Calculated properties

compound; symmetry; functional; result
tetragonal Ag2Ga2Bi; P4/mbm; r²SCAN; "⟨q_Bader⟩(Ag) -0.22 e; ⟨q_Bader⟩(Ga) 0.18 e; ⟨q_Bader⟩(Bi) 0.07 e"
monoclinic Fe2HBr8; C2/m; r²SCAN+U+rVV10; "⟨q_Bader⟩(Fe) 1.39 e; ⟨q_Bader⟩(H) 0.28 e; ⟨q_Bader⟩(Br) -0.38 e"
orthorhombic TiVW2; Immm; r²SCAN; "⟨q_Bader⟩(Ti) 1.16 e; ⟨q_Bader⟩(V) 0.47 e; ⟨q_Bader⟩(W) -0.82 e"
triclinic ordered Rb2Sn0.5Ge0.5Se3; P1; r²SCAN+rVV10; "⟨q_Bader⟩(Rb) 0.82 e; ⟨q_Bader⟩(Sn) 1.25 e; ⟨q_Bader⟩(Ge) 1.03 e; ⟨q_Bader⟩(Se) -0.92 e"
CrAu14Ge; Amm2; r²SCAN; "⟨q_Bader⟩(Cr) 0.99 e; ⟨q_Bader⟩(Au) -0.09 e; ⟨q_Bader⟩(Ge) 0.31 e"
cubic Fe2AlSi; Pm-3m; r²SCAN; "⟨q_Bader⟩(Fe) -1.18 e; ⟨q_Bader⟩(Al) 2.11 e; ⟨q_Bader⟩(Si) 0.24 e"
rhombohedral Bi6GeTe10; R-3m; r²SCAN+rVV10; "⟨q_Bader⟩(Bi) 0.77 e; ⟨q_Bader⟩(Ge) 0.48 e; ⟨q_Bader⟩(Te) -0.51 e"
rhombohedral CaPd4Zn2In; R-3m; r²SCAN; "⟨q_Bader⟩(Ca) 1.32 e; ⟨q_Bader⟩(Pd) -0.65 e; ⟨q_Bader⟩(Zn) 0.29 e; ⟨q_Bader⟩(In) 0.69 e"
monoclinic Zr6ON5; C2/m; r²SCAN; "⟨q_Bader⟩(Zr) 1.92 e; ⟨q_Bader⟩(O) -1.53 e; ⟨q_Bader⟩(N) -2.00 e"
orthorhombic Ca3CuAg2; Pnma; r²SCAN; "⟨q_Bader⟩(Ca) 1.33 e; ⟨q_Bader⟩(Cu) -0.87 e; ⟨q_Bader⟩(Ag) -1.56 e"
rhombohedral HfTiCSe; R3m; r²SCAN; "⟨q_Bader⟩(Hf) 1.86 e; ⟨q_Bader⟩(Ti) 1.53 e; ⟨q_Bader⟩(C) -2.17 e; ⟨q_Bader⟩(Se) -1.22 e"
Y(SeO3)F; P21/c; r²SCAN; "⟨q_Bader⟩(Y) 2.36 e; ⟨q_Bader⟩(Se) 2.12 e; ⟨q_Bader⟩(O) -1.22 e; ⟨q_Bader⟩(F) -0.81 e"
triclinic C8H16CuN8Pt; P-1; r²SCAN+rVV10; "⟨q_Bader⟩(Cu) 1.09 e; ⟨q_Bader⟩(Pt) 0.62 e; ⟨q_Bader⟩(C) 0.59 e; ⟨q_Bader⟩(N) -1.27 e; ⟨q_Bader⟩(H) 0.24 e"
tetragonal LaYGa2; P4/mmm; r²SCAN; "⟨q_Bader⟩(La) 1.17 e; ⟨q_Bader⟩(Y) 1.48 e; ⟨q_Bader⟩(Ga) -1.32 e"
Ca2Pd2AgAu5; P4/mbm; r²SCAN; "⟨q_Bader⟩(Ca) 1.44 e; ⟨q_Bader⟩(Pd) -0.34 e; ⟨q_Bader⟩(Ag) 0.11 e; ⟨q_Bader⟩(Au) -0.46 e"
cubic Hf2MnPd; Fm-3m; r²SCAN; "⟨q_Bader⟩(Hf) 1.37 e; ⟨q_Bader⟩(Mn) -1.07 e; ⟨q_Bader⟩(Pd) -1.68 e"
monoclinic LuBr3; C2/m; r²SCAN+rVV10; "⟨q_Bader⟩(Lu) 2.04 e; ⟨q_Bader⟩(Br) -0.68 e"
Mn2CoRh9; P4/mmm; r²SCAN; "⟨q_Bader⟩(Mn) 0.92 e; ⟨q_Bader⟩(Co) 0.51 e; ⟨q_Bader⟩(Rh) -0.26 e"
rhombohedral Li3VO4·6H2O; R3; r²SCAN; "⟨q_Bader⟩(Li) 0.90 e; ⟨q_Bader⟩(V) 2.25 e; ⟨q_Bader⟩(O) -1.26 e; ⟨q_Bader⟩(H) 0.63 e"
tetragonal DyOs2Si2; I4/mmm; r²SCAN; "⟨q_Bader⟩(Dy) 1.71 e; ⟨q_Bader⟩(Os) -1.54 e; ⟨q_Bader⟩(Si) 0.69 e"
tetragonal Y2PtAl8; P4/mmm; r²SCAN; "⟨q_Bader⟩(Y) 1.29 e; ⟨q_Bader⟩(Pt) -4.62 e; ⟨q_Bader⟩(Al) 0.26 e"
Ta5WMn4; P4/mmm; r²SCAN; "⟨q_Bader⟩(Ta) 0.73 e; ⟨q_Bader⟩(W) -0.77 e; ⟨q_Bader⟩(Mn) -0.72 e"
triclinic C6H7BrO4; P-1; r²SCAN+rVV10; "⟨q_Bader⟩(C) 0.63 e; ⟨q_Bader⟩(H) 0.15 e; ⟨q_Bader⟩(O) -1.18 e; ⟨q_Bader⟩(Br) -0.10 e"
rhombohedral Y5CN4; R-3m; r²SCAN; "⟨q_Bader⟩(Y) 1.94 e; ⟨q_Bader⟩(C) -1.88 e; ⟨q_Bader⟩(N) -1.96 e"